Computed values

* TcCo5Al2 (I4/mmm, No. 139): r2SCAN ρ 7.82 g/cm³, formation energy ΔE_cp relative to the most competing phases 108 meV atom⁻¹, cohesive energy E_c 4.81 eV per atom, density of states at the Fermi level 0.43 per eV per atom
* Sc4S3 (Cmmm, No. 65): r²SCAN+rVV10 B_0 96 GPa
* InGaBr4 (P2/c): r2SCAN ΔH_f -0.94 eV per atom
* YZr5 (P-62m, No. 189), (10-10) face: r2SCAN non-dissociative H2O adsorption energy with the r2SCAN functional -1.05 eV
* NaYO2 (R-3m): r2SCAN electronic part of the relative permittivity at the r²SCAN level 3.35
* FePt2 (I41/amd, No. 141): r2SCAN ρ 17.10 g/cm³, formation energy ΔE_cp relative to the most competing phases 4 meV atom⁻¹, cohesive energy E_c 5.63 eV per atom, density of states at the Fermi level 0.65 per eV per atom
* SrAlSiN3 (Cc, No. 9): HSE06 average volume per atom 12.2 Å3/atom
* Th2OsSb (P21/m, No. 11): r²SCAN+rVV10 ρ 11.92 g/cm³, formation energy ΔE_cp relative to the most competing phases 6 meV atom⁻¹, cohesive energy E_c 6.72 eV per atom, density of states at the Fermi level 0.69 per eV per atom
* TaNiB (Cmcm, No. 63): r2SCAN average volume per atom 11.0 Å3/atom
* Na2HgSiTe4 (C2, No. 5): r²SCAN+rVV10 ΔH_f -0.50 eV per atom
* LaIr2B2C (I4/mmm): PBEsol magnetization M 0.00 μ_B/atom
* ThMo2Si2C (P4/mmm, No. 123): r2SCAN ρ 8.51 g/cm³, formation energy ΔE_cp relative to the most competing phases -49 meV atom⁻¹, cohesive energy E_c 6.24 eV per atom, density of states at the Fermi level 0.41 per eV per atom